Simulation summary

PBE run on Al1 As1 Ga1 Sb1 (R3m), using the GaAlPSb cell parameters finished: average nearest-neighbor distance = 2.494 Å, average nearest-neighbor distance at the 4-coordinate As site = 2.483 Å
PBEsol run on Ba2 Nb1 O6 Sn1 (P4/mmm), (001) biaxial strain, ε∥ = -2.25%, ε⊥ = 0 finished: average nearest-neighbor distance = 2.194 Å
PBE run on ScGa2AlO6 (R3), +3.6% shear strain between [11-20] and [1-100] finished: average nearest-neighbor distance = 1.936 Å, minimum first-shell distance around Sc = 2.035 Å, largest Sc–ligand distance in the first coordination shell = 2.219 Å
PBE run on Ag1 Au1 Bi2 Cd2 (R3m), (0001) biaxial strain, ε∥ = +1%, ε⊥ = 0 finished: average nearest-neighbor distance = 2.965 Å, minimum first-shell distance around Au = 2.959 Å, largest Au–ligand distance in the first coordination shell = 2.979 Å
PBEsol run on Cd3 Se4 Zn1 (P3m1), (0001) biaxial strain, ε∥ = -2.25%, ε⊥ = 0 finished: average nearest-neighbor distance = 2.528 Å, minimum first-shell distance around Zn = 2.418 Å, largest Zn–ligand distance in the first coordination shell = 2.480 Å
PBE run on HfWN2 (P-6m2), on the lattice of VWN2 finished: average nearest-neighbor distance = 2.110 Å, average nearest-neighbor distance at the 6-coordinate Hf site = 2.190 Å
PBEsol run on Cd5Al3 (Amm2), -1.5% biaxial strain in the (001) plane, other dimensions held finished: average nearest-neighbor distance = 2.772 Å, minimum first-shell distance around Cd = 2.796 Å, largest Cd–ligand distance in the first coordination shell = 3.146 Å
PBE run on Bi1 In1 Ni2 (Pmn21), (010) biaxial strain, ε∥ = +4.5%, ε⊥ = 0 finished: average nearest-neighbor distance = 2.703 Å, minimum first-shell distance around In = 2.669 Å, largest In–ligand distance in the first coordination shell = 3.005 Å
PBEsol run on Co1 Hf1 Ni1 Si2 (I-4m2), (001) biaxial strain, ε∥ = +2.4%, ε⊥ = 0 finished: average nearest-neighbor distance = 2.396 Å, minimum first-shell distance around Co = 2.267 Å, largest Co–ligand distance in the first coordination shell = 2.267 Å
PBEsol run on Cu1 In1 Sn2 (P-3m1), using the AuInSn2 cell parameters finished: average nearest-neighbor distance = 2.814 Å, average nearest-neighbor distance at the 8-coordinate Cu site = 2.814 Å
PBEsol run on As1 Cr2 Ga1 (P21), shear strain of +2.25% between the [100] and [010] directions finished: average nearest-neighbor distance = 2.383 Å, minimum first-shell distance around Ga = 2.440 Å, largest Ga–ligand distance in the first coordination shell = 3.026 Å
PBE run on Lu1 Na1 S1 Se1 (I41md), ε = +1.5% along [110], all other strain components zero finished: average nearest-neighbor distance = 2.736 Å, minimum first-shell distance around S = 2.655 Å, largest S–ligand distance in the first coordination shell = 3.008 Å
LDA run on Ga4N3As (P3m1), +3% uniaxial strain along [1-100], other dimensions held finished: average nearest-neighbor distance = 2.003 Å, minimum first-shell distance around As = 2.303 Å, largest As–ligand distance in the first coordination shell = 2.489 Å
PBE run on Al3 In1 P4 (R3m), (10-10) biaxial strain, ε∥ = +1.5%, ε⊥ = 0 finished: average nearest-neighbor distance = 2.424 Å, minimum first-shell distance around In = 2.520 Å, largest In–ligand distance in the first coordination shell = 2.608 Å
r2SCAN run on S1 Sb2 Te2, sheet, under an in-plane biaxial strain of -1.2% finished: average nearest-neighbor distance = 2.684 Å, height difference Δz between the highest and lowest atoms = 7.518 Å, minimum first-shell distance around S = 2.451 Å, largest S–ligand distance in the first coordination shell = 2.451 Å
PBE run on Ge1 Ni1 Pt1 Si1 (P21/m), ε = +3% along [100], all other strain components zero finished: average nearest-neighbor distance = 2.404 Å, minimum first-shell distance around Ge = 2.404 Å, largest Ge–ligand distance in the first coordination shell = 2.655 Å
r2SCAN run on Ge1 Hf2 Si1 (C2/m), using the Ti2SiGe cell parameters finished: average nearest-neighbor distance = 2.617 Å, average nearest-neighbor distance at the 12-coordinate Hf site = 2.799 Å
PBEsol run on Cr1 Mo2 N4 Nb1 (P2/m), ε = +2.25% along [100], all other strain components zero finished: average nearest-neighbor distance = 2.129 Å, minimum first-shell distance around Mo = 2.139 Å, largest Mo–ligand distance in the first coordination shell = 2.217 Å
PBEsol run on Cu3 Se2 Te1 (P3m1), (0001) biaxial strain, ε∥ = +3%, ε⊥ = 0 finished: average nearest-neighbor distance = 2.461 Å, minimum first-shell distance around Te = 2.538 Å, largest Te–ligand distance in the first coordination shell = 2.649 Å
PBE run on Al1 As4 In5 P2 (Pm), (001) biaxial strain, ε∥ = -2.4%, ε⊥ = 0 finished: average nearest-neighbor distance = 2.531 Å, minimum first-shell distance around As = 2.460 Å, largest As–ligand distance in the first coordination shell = 2.641 Å
PBE+D3(BJ) run on Pt1 S4 V1 (P2/m), using the TaPtS4 cell parameters finished: average nearest-neighbor distance = 2.391 Å, average nearest-neighbor distance at the 6-coordinate V site = 2.398 Å
LDA run on antifluorite K2Te, shear strain of +4.5% between the [001] and [110] directions finished: average nearest-neighbor distance = 3.385 Å, minimum first-shell distance around K = 3.385 Å, largest K–ligand distance in the first coordination shell = 3.459 Å
PBEsol run on Ba3 Fe2 O5 Se1 (P4/mmm), using the Ba3Fe2O5Te cell parameters finished: average nearest-neighbor distance = 2.327 Å, average nearest-neighbor distance at the 22-coordinate Se site = 3.939 Å
PBE run on CsAgF3 perovskite (I4/mcm), +4.5% biaxial strain in the (001) plane, other dimensions held finished: average nearest-neighbor distance = 2.335 Å, minimum first-shell distance around Cs = 3.291 Å, largest Cs–ligand distance in the first coordination shell = 3.439 Å
PBE run on Sr2AgO4 (I4/mmm), +1.5% uniaxial strain along [100], other dimensions held finished: average nearest-neighbor distance = 2.162 Å, minimum first-shell distance around Sr = 2.427 Å, largest Sr–ligand distance in the first coordination shell = 2.934 Å
PBEsol run on Se1 Zn1 (R3m), (0001) biaxial strain, ε∥ = +1.5%, ε⊥ = 0 finished: average nearest-neighbor distance = 2.459 Å, minimum first-shell distance around Se = 2.456 Å, largest Se–ligand distance in the first coordination shell = 2.470 Å
rev-vdW-DF2 run on CrTaS4 (P-6m2), on the lattice of CrTaSe4 finished: average nearest-neighbor distance = 2.432 Å, average nearest-neighbor distance at the 3-coordinate S site = 2.432 Å
PBEsol run on Ba2HfZrO6 (P4/mmm), on the lattice of Sr2HfZrO6 finished: average nearest-neighbor distance = 2.227 Å, average nearest-neighbor distance at the 12-coordinate Ba site = 2.912 Å
PBE run on Al2 Ga2 Ni7 (P-6m2), using the Ni7Al2Si2 cell parameters finished: average nearest-neighbor distance = 2.354 Å, average nearest-neighbor distance at the 10-coordinate Ga site = 2.502 Å
PBE run on α-Tl, (0001) biaxial strain, ε∥ = +1%, ε⊥ = 0 (remark: doubtful: the k-mesh, or the interpolation on it, may be too coarse) finished: average nearest-neighbor distance = 3.489 Å, minimum first-shell distance around Tl = 3.489 Å
PBEsol run on K5AgTe3 (P-62m), on the lattice of K5AgSe3 finished: average nearest-neighbor distance = 3.024 Å, mean first-shell distance at the Te site = 2.660 Å
PBE run on Bi1 Ca2 O6 Ta1 (P4/mmm), using the Sr2BiTaO6 cell parameters finished: average nearest-neighbor distance = 2.243 Å, average nearest-neighbor distance at the 12-coordinate Ca site = 3.029 Å